rVV10 run on V2MnBr6 in No. 12, 2D sheet, 1 layer (remark: not the ground state) finished: electron effective mass = 1.51 mₑ